Si3N4/GaN (polar faces), Ga atom (bonded to 4 N at 1.84 to 2.03 Å; 1.8 Å from the defect's centre; 1.3 Å into the GaN from the interface at the N face (000-1) of GaN) at an N dangling bond (backed by three Ga) (charge -1; 0.8 Å into the GaN from the interface at the N face (000-1) of GaN) in a stack by r²SCAN ΔSCF on HSE06 geometries (remark: atoms' shifts narrowly missed their lab check; one small model of the interface) => core-level Ga 2p binding-energy shift (relative to the mean line inside the GaN without the defect) -0.42 eV
a-InGaZnO4 surface at a coverage of 6.9 OH/nm², band of the Hf-O stretch of OH bonded to Hf and In (one mode per cell) at the reacting site before the step O-HfCl3* + H2O → O-HfCl2(OH)* + HCl (earlier: HfCl4 binds at O-H and loses Cl as HCl), cell covering 1.2 square nanometres by PBEsol (remark: one small patch, and a learned potential made the glass; other bonds also changed, which the equation doesn't show) => mean length of the stretching bonds 1.981 Å
bilayer of WSiGeN4 (N-Ge-N-W-N-Si-N from the bottom) on WSiGeN4 (N-Si-N-W-N-Ge-N from the bottom) sliding from AbBcBbA BaAcAaB to AbBcBbA CbBaBbC stacking, bottom-up stacking notation, uppercase anions by optB86b-vdW (remark: not checked against measurements) => lattice constant (fixed at the lone layer's) 2.957 Å, peak interlayer shear stress (out of AbBcBbA BaAcAaB stacking) 958 MPa
Ru(CO)5* → Ru(CO)4* + CO* on Ru(0001) precovered with 10.1 H atoms/nm², 1.59 nm² of surface per periodic cell by RPBE//rev-vdW-DF2 (remark: a ligand is bound by another atom than usual; an adsorbed state may be short-lived; it may split as it lands; the search may have missed a lower arrangement of the layer; the top lies below the separated reactants or products) => activation barrier from the adsorbed reactant -0.16 eV
gaseous CoCl2(thf)⁺, quintet, cation of: dichloro(tetrahydrofuran)cobalt by ωB97X-D3(BJ) => Hirshfeld charge on the Co atom 0.53 e, Hirshfeld charge on each Cl atom -0.01 e, Hirshfeld charge on the tetrahydrofuran ligand 0.49 e, Hirshfeld spin population on the Co atom 2.92, Hirshfeld spin population on each Cl atom 0.46, Hirshfeld spin population on the tetrahydrofuran ligand 0.16
H-passivated Ge(100)-2×1 surface made up of H–Ge–Ge–H dimers, band of the skeletal bend at N bonded to two C and Ge (mixed with the motion of the slab's own bonds; skeletal bend at Ge bonded to three Ge and N; the lower in wavenumber of 2 such; one mode per cell) at the reacting site after the step Ge-H* + Hf(NEtMe)4 → Ge-NEtMe* + HfH(NEtMe)3, cell covering 1.3 square nanometres by PBEsol (remark: not checked against measurements; the product may have lower forms; rough, from few k-points) => infrared intensity (per cell, summed over both in-plane directions) 42 km/mol
bare tetragonal SrTiO3(001), SrO-ended, ordered monolayer of the phosphonic acid C10H6F17O3P (R-PO(OH)2 → RPO3H* + H*, R = 1H,1H,2H,2H-perfluorodecyl, H* on a surface anion), 2.2 × 10¹⁴ molecules/cm², 2 per cell by rev-vdW-DF2 (remark: not checked against measurements; protons moved, so the layer isn't quite the equation's product; includes a rearrangement of the surface) => reaction energy per molecule (from the uncoated surface and the gas, negative if favourable) -4.01 eV, reaction energy per area (from the uncoated surface and the gas, negative if favourable) -8.8 eV/nm²
Ge–Si bond cleavage in GeH2(SiH3)-SiH3 (a cluster model of SiGe) by HF in aqueous solution, no explicit water beyond the model, etchant concentration 1 mol·L⁻¹, direct mechanism, no adduct formed by LC-ωPBE-D3(BJ)/SMD//B3LYP-D4 (remark: this method missed its lab check; ωB97M-V's barriers for Ge and SiGe are far above those from measured etch rates) => Gibbs energy barrier at 25 °C (largest rise from the reactants or any minimum reached first) 200.2 kJ/mol, log10 of the Eyring rate per bond in s⁻¹ (25 °C, 1 mol/L of etchant) -22.3
hydroxylated α-Al2O3(0001) surface bearing 15.3 bridging OH per nm², reaction O-H* + Ge2H6 → O-GeH3* + GeH4 (first ligand exchange; GeH3 = germyl), calculated in a cell of 1.37 square nanometers by transition-state theory on rev-vdW-DF2//r²SCAN+rVV10 (remark: r2SCAN+rVV10 missed its lab check on barriers) => log10 of the rate constant of crossing the barrier in s⁻¹ (from the adsorbed state, 300 °C) -1.8, log10 of the rate constant of crossing the barrier in s⁻¹ (from the adsorbed state, 400 °C) 0.2
amorphous In-Ga oxide (In:Ga = 2:1), In atom (with a share of the trapped electrons; neighbours O at 2.13, 2.17, 2.24 and 2.40 Å; nearest metal Ga at 2.99 Å; 4.08 Å from the defect) at interstitial H (charge -1; as a hydroxyl; nearest metals In at 2.4 Å, In at 2.5 Å, In at 2.5 Å, In at 2.9 Å and Ga at 3.2 Å) by LAK on r²SCAN geometries (remark: such values missed their lab check, which had only other elements; a learned potential made the glass; it may ionize in a larger cell; metals trap two of the electrons, and in HSE06 such forms are almost never as stable as charge +1; includes a lasting rearrangement of the glass) => quadrupole coupling C_Q of ¹¹⁵In -259 MHz, field-gradient asymmetry η 0.68
ferroelectric LiO3Ta, barium atom occupying a tantalum lattice site by HSE06 => highest stable charge 3 e, lowest stable charge -3 e
wurtzite AlN, carbon atom occupying a nitrogen lattice site adjacent to a boron atom occupying an aluminum lattice site, +2 charge state, S = 1/2, symmetry close to Cs by HSE06 => net spin on all the Al atoms 0.14 electrons, net spin on all the B atoms 0.00 electrons, net spin on all the C atoms 0.63 electrons, net spin on all the N atoms 0.23 electrons